## 4H-SiC in P63mc, pair made of germanium incorporated on the silicon sublattice and phosphorus incorporated on the silicon sublattice, 4H polytype, charge +1, Cs symmetry
RPBE at r²SCAN's lattice results
mean P–C distance (defect P to 4 C neighbours): 1.819 Å